Crystal; Symmetry; System; Method; Near-Fermi-level density of states (DOS, window half-width ≈ 0.4 eV) [states/eV per atom]
ordered Hf0.5Zr0.5Ta2MoC3; Pm, monoclinic; +0.75% biaxial strain in the (010) plane; HSE12s; 0.185